Calculated properties

When the (110) surface of Heusler TiFe2Sn [Fm-3m] (6.3 Å film) is calculated with DFT-PBEsol (remark: doubtful), the avg. NN distance r_NN is 2.480 angstrom, the film thickness (nucleus to nucleus) is 4.737 angstrom and the minimum atomic pair distance r_min is 2.413 angstrom.
When orthorhombic C3Si7 [Imm2] is calculated with PET-OMAD-S (machine-learned potential), the E_form is 0.07 eV/atom.
We ran DFT-r2SCAN on orthorhombic CoRuSi4 [Pmmn] and found that its electronic density of states near the Fermi level (within about 0.4 eV) is 0.254 states/eV per atom.
We ran BLYP on zinc-blende Si0.5Ge0.5 and found that its mean atomic volume is 23.4 Å3/atom.
When a film with its surfaces parallel to the (110) planes of NaBi (thickness ≈ 12 Å, indexed as {100} in the underlying cubic cell, Cd substituted for the outermost Na) is calculated with DFT-PBEsol (remark: doubtful), the electronic density of states near the Fermi level (within about 0.2 eV) is 0.359 states/eV per atom.
In experiments on Mg0.5Zn0.5O (alloy), the band gap is 4.5 eV (film, metastable solid solution). When a neutral O vacancy (site 1 of 6) in MgZnO2 [P3m1] (48-atom cell) is calculated with DFT-r2SCAN, the calculated max. energy gap near E_F is 1.220 eV and the calculated occupied-unoccupied gap is 0.602 eV.
When neutral W_i in orthorhombic W3VS8 [Pmm2] (24-atom supercell) is calculated with GFN1-xTB (tight binding) (remark: doubtful: the cells may differ in a second way, such as a distortion that only some of them made, so their differences needn't come from the stated change), the electronic density of states near the Fermi level (within about 0.4 eV) is 0.489 states/eV per atom.
We ran DFT-PBEsol on the (110) surface of ScInN2 [P4/mmm] (4.5 Å film) and found that its surface energy σ is 1.03 J/m^2.
When neutral V_Si (site 4 of 4) in monoclinic IrPt3Si4 [Pm] (32-atom cell, chemical potentials of the pure elements) is calculated with DFT-r2SCAN, the formation energy E_f is 1.69 eV.
We ran PET-OMat-S+D3(BJ) (machine-learned potential) on a sheet of Bi2Sb2Se3STe2 [Pm] (2 layers) and found that its cleaving energy is 0.37 J/m^2.
We ran DFT (LDA) on the (111) surface plane of CaF2-type cobalt disilicide (thickness t = 18.4 Å) and found that its calculated energy gap is 0.00 eV.
When the (010) surface of monoclinic HfO2 [P21/c] (7.7 Å film) is calculated with DFT-PBEsol, the avg. NN distance r_NN is 1.997 angstrom, the film thickness (nucleus to nucleus) is 6.711 angstrom and the minimum atomic pair distance r_min is 1.900 angstrom.
When tetragonal Ti2PdZn [P4/mmm] (-1% biaxial strain in the (001) plane) is calculated with DFT-PBEsol, the length of lattice vector a is 3.157 angstrom and the cell length c is 6.038 angstrom.
We ran LDA (VWN) on WMo2ReS8 [Pmm2] and found that its electronic density of states near the Fermi level (within about 0.4 eV) is 0.242 states/eV per atom.
We ran DFT-PBEsol on the (100) surface plane of tetragonal BaCu2As2 [I4/mmm] (thickness t = 6.3 Å) and found that its avg. NN distance r_NN is 2.538 angstrom, its film thickness (nucleus to nucleus) is 4.523 angstrom and its minimum atomic pair distance r_min is 2.315 angstrom.
Experimentally, SnO2 (P42/mnm) has a formation enthalpy of -577.6 kJ/mol, or -1.995 eV/atom (tetragonal, 298.15 K). We ran r2SCAN+rVV10 on cassiterite (tin(IV) oxide) (remark: doubtful: it includes the strain energy of another functional's geometry) and found that its E_form is -2.04 eV/atom.
Measurements on ZnO (wurtzite, P63mc) find an electron affinity of 4.35 eV. When the (001) surface plane of rock-salt zinc monoxide [Fm-3m] (thickness t = 4.3 Å) is calculated with DFT-PBE, the CBM depth below vacuum is 4.35 eV.
When Sn substituting for Mo in MoC [P63/mmc] (1 in 18) is calculated with optB86b-vdW (remark: doubtful: it includes the strain energy of another functional's geometry), the energy of substitution is 4.32 eV.
We ran DFT-r2SCAN on a 2D form of CrPtSe4 and found that its calculated energy gap is 0.00 eV.
When orthorhombic InGaAsBi [Pmm2] is calculated with DFT-PBE, the length of lattice vector a is 4.404 angstrom, the unit-cell edge length b is 4.479 angstrom and the cell length c is 6.381 angstrom.
When monoclinic ZrSnS4 [P2/m] is calculated with DFT-r2SCAN (remark: doubtful: the gap is so narrow that the bands may be inverted), the CBM effective mass is 0.42 m₀.
We ran PBE+D3(BJ) on rhombohedral indium(II) selenide (InSe) [R3m] and found that its mean atomic volume is 29.0 Å3/atom.
When the (110) surface plane of NbRuSb half-Heusler (thickness t = 10.9 Å) is calculated with MACE-MPA-0 (machine-learned potential), the surface energy σ is 1.68 J/m^2.
We ran DFT-PBE on the (110) surface plane of beta1-NiZn (thickness t = 11.5 Å) and found that its work function is 4.46 eV.